formula	space group	case	functional	remark	result
Co2 Cu5 Pt1	Cmmm	point defect Pt(Co)⁰ (next to 2 Co, 8 Cu and 2 Pt), 32-atom supercell, referenced to the pure elements	MACE-MPA-0 (machine-learned potential)	-	formation energy -0.64 eV
Ge1 S3 Sc4	-	(100) slab, around 8 Å in thickness	GGA-PBEsol	-	lattice constant a 5.227 Å; lattice constant b 10.46 Å; mean distance to the nearest neighbour 2.542 Å; height between the outermost atoms 5.669 Å
CoNi2Cu3Al6	Cmmm	neutral Ni-on-Cu antisite (next to 8 Al, 3 Cu and 3 Ni), 24-atom cell	HISS	-	density of states within about 0.4 eV of the Fermi level 0.203 states/eV per atom; spin polarisation near the Fermi level -16.94 %; net spin moment of the cell 3.227 μB; largest spin moment on one atom 1.577 μB
α-SnO	P4/nmm	Cd substituting for Sn, 1 in 16	HSE06	doubtful: it includes the strain energy of another functional's geometry	substitution energy 0.65 eV
S1 Se1 Te1 Zn3	Imm2	(100) slab, t_film = 8.1 Å	HSE06@PBE	-	ionization potential 5.86 eV
UTcC2	Pnma	-	HSEsol	-	calculated band gap 0.00 eV
Au5 Sc1	P6̄2m	(101̄0) slab, t_film = 4.3 Å	WC	-	work function 4.89 eV
Ir2 Si1	Fm3̄m	(111) slab, t_film = 12.9 Å	HSEsol	doubtful: it includes the strain energy of another functional's geometry	surface energy 2.47 J/m²
NbAuAl2	P4/mmm	neutral Al-on-Nb antisite, 32-atom cell, from the pure elements	GGA-PBEsol	-	formation energy 1.78 eV
Al2BAs3	Imm2	(010) surface, 22.8 Å film	HSE12	-	ionization potential 5.21 eV
ordered AlSiTe₀.₂₅Se₀.₇₅	Pm	-	HSE06	-	calculated band gap 1.81 eV
Ge2 Pb1 Se8 Sr3	C2	-	r²SCAN	-	volume 29.2 Å³ per atom
Ag1 La2 P4 Pd3	P4̄m2	-	GGA-PBEsol	-	elastic constant C33 198.0 GPa; elastic constant C44 59.69 GPa; Poisson's ratio (Hill average) 0.329
Ge2 Mn6 P1	P6̄2m	(101̄0) slab, t_film = 5.5 Å	HSE06	-	density of states within about 0.2 eV of the Fermi level 0.410 states/eV per atom; spin polarisation near the Fermi level -51.15 %; largest spin moment on one atom 4.082 μB
Cl1 Mo1 O5 P1 Rb1	P4/nmm	(100) slab, t_film = 6.5 Å	PBEsol+SOC	-	net magnetic moment 0.11 μB per atom
BaRuPtO6	P312	(11-20) surface, 7.9 Å film	HSE06	-	ionization potential 6.42 eV
Hg2Zn8S2Te5Se3	C2	-	Stillinger-Weber (force field)	-	transverse speed of sound in a polycrystal 2.121 km/s; elastic Debye temperature 239.2 K
Al2 Cu3 Y1	Cmmm	point defect Y(Cu)⁰ (12-fold site), 36-atom supercell	r²SCAN	-	mean outward shift of the defect site's first shell of neighbours 0.109 Å; largest shift of a host atom 0.202 Å
Se10 Sn2 Ti1 Zr2	P3m1	point defect Sb(Sn) (site 1 of 2), 1 of 6 replaced	MS1	-	calculated gap between filled and empty levels 0.000 eV
B8As3P5	Cm	-	PET-MAD-S 1.6 (machine-learned potential)	-	volume 12.4 Å³ per atom
Al1 Cu2 Sc3	P4/mmm	-	PET-OMat-S (machine-learned potential)	-	shear modulus (Hill average) 40.14 GPa; Young's modulus (Hill average) 103.6 GPa; elastic constant C11 114.7 GPa; elastic constant C12 62.87 GPa; elastic constant C13 70.86 GPa; elastic constant C33 104.8 GPa
Ca1 La2 Mg1	P4/mmm	-	r2SCAN+D3(BJ)-ATM	-	volume 35.0 Å³ per atom
Ni7Li5	Pmm2	-	WC	-	net magnetic moment 0.18 μB per atom
Cr1 Mn1 V2	Fm3̄m	(110) slab, t_film = 6.1 Å	r²SCAN	-	surface energy 3.47 J/m²